Computed values

Pb1 Ru2 Sn3 in Fmm2 by PET-OMat-S (machine-learned potential) (remark: without LO-TO splitting) → highest Γ-point phonon frequency 203 1/cm
Nb1 S2, freestanding sheet by WC (remark: without LO-TO splitting) → highest Γ-point phonon frequency 401 1/cm
ordered KAlSe$_{1.5}$S$_{0.5}$ in Pm by MACE-MPA-0 (machine-learned potential) (remark: without LO-TO splitting) → highest Γ-point phonon frequency 450 1/cm
C$_{7}$H$_{11}$NO$_{4}$ in P2$_{1}$ by PET-OMAD-S+D3(BJ) (machine-learned potential) (remark: without LO-TO splitting) → highest Γ-point phonon frequency 3362 1/cm
Al5 Cu2 Ni2 Ru1 in P4mm by PET-OMat-S (machine-learned potential) (remark: without LO-TO splitting) → highest Γ-point phonon frequency 394 1/cm
Cu4 Mg3 Sn1 in I4/mmm by HSE06 (remark: without LO-TO splitting) → highest Γ-point phonon frequency 280 1/cm
Cu2 O6 Sn1 Zn3 in P31m by PBEsol (remark: without LO-TO splitting) → highest Γ-point phonon frequency 576 1/cm
Ag2 I4 Zn1 in Aem2 by PET-MAD-S 1.6 (machine-learned potential) (remark: without LO-TO splitting) → highest Γ-point phonon frequency 195 1/cm
Si2 Zn4 Zr3 in P-62m by PET-OMAD-S (machine-learned potential) (remark: without LO-TO splitting) → highest Γ-point phonon frequency 351 1/cm
Nb1 Pt2 in Fd-3m by HSE06 (remark: without LO-TO splitting) → highest Γ-point phonon frequency 306 1/cm
UAs in Pm-3m by PBEsol (remark: without LO-TO splitting) → highest Γ-point phonon frequency 160 1/cm
F6 Hg1 Zr1 in P-31c by SevenNet-l3i5 (machine-learned potential) (remark: without LO-TO splitting) → highest Γ-point phonon frequency 614 1/cm